First-principles data

DFT-HSE06 predicts that Mg2ZnTe3 (No. 9) has an aa component of the lattice thermal conductivity tensor at 300 K (phonon Boltzmann equation, DFT-HSE06) of 11.02 W/(m K), a κ_lat along the b axis at 300 K from the phonon Boltzmann equation in HSE06 of 10.19 W/(m K), a lattice thermal conductivity along the c axis at 300 K (BTE, HSE06) of 11.13 W/(m K), a cutoff MFP giving half of the total lattice thermal conductivity at 300 K by the BTE with the HSE06 hybrid functional of 256.7 nm, a directionally averaged lattice thermal conductivity κ_L of the isotopically pure crystal at 300 K from the HSE06 phonon BTE of 10.99 W/(m K) and a fraction of the scattering of heat-carrying phonons arising from four-phonon (4ph) processes in an HSE06 Boltzmann transport calculation at 300 K of 16.4 %. DFT-HSE06 predicts that Bi2Si3O9 (No. 176) has an aa component of the lattice thermal conductivity tensor at 300 K (phonon Boltzmann equation, DFT-HSE06) of 2.79 W/(m K), a κ_lat along the b axis at 300 K from the phonon Boltzmann equation in HSE06 of 2.79 W/(m K), a lattice thermal conductivity along the c axis at 300 K (BTE, HSE06) of 2.38 W/(m K), a cutoff MFP giving half of the total lattice thermal conductivity at 300 K by the BTE with the HSE06 hybrid functional of 44.6 nm, a directionally averaged lattice thermal conductivity κ_L of the isotopically pure crystal at 300 K from the HSE06 phonon BTE of 2.67 W/(m K) and a fraction of the scattering of heat-carrying phonons arising from four-phonon (4ph) processes in an HSE06 Boltzmann transport calculation at 300 K of 12.4 %. DFT-HSE06 predicts that MgCd2ZnTe4 (I-4) has an aa component of the lattice thermal conductivity tensor at 300 K (phonon Boltzmann equation, DFT-HSE06) of 5.51 W/(m K), a κ_lat along the b axis at 300 K from the phonon Boltzmann equation in HSE06 of 5.51 W/(m K), a lattice thermal conductivity along the c axis at 300 K (BTE, HSE06) of 5.26 W/(m K), a cutoff MFP giving half of the total lattice thermal conductivity at 300 K by the BTE with the HSE06 hybrid functional of 187.4 nm, a directionally averaged lattice thermal conductivity κ_L of the isotopically pure crystal at 300 K from the HSE06 phonon BTE of 5.52 W/(m K) and a fraction of the scattering of heat-carrying phonons arising from four-phonon (4ph) processes in an HSE06 Boltzmann transport calculation at 300 K of 16.6 %. DFT-HSE06 gives ScAsO3 (No. 160) an aa component of the lattice thermal conductivity tensor at 300 K (phonon Boltzmann equation, DFT-HSE06) of 13.92 W/(m K), a κ_lat along the b axis at 300 K from the phonon Boltzmann equation in HSE06 of 13.92 W/(m K), a lattice thermal conductivity along the c axis at 300 K (BTE, HSE06) of 9.69 W/(m K), a cutoff MFP giving half of the total lattice thermal conductivity at 300 K by the BTE with the HSE06 hybrid functional of 88.4 nm, a directionally averaged lattice thermal conductivity κ_L of the isotopically pure crystal at 300 K from the HSE06 phonon BTE of 12.51 W/(m K) and a fraction of the scattering of heat-carrying phonons arising from four-phonon (4ph) processes in an HSE06 Boltzmann transport calculation at 300 K of 7.8 %.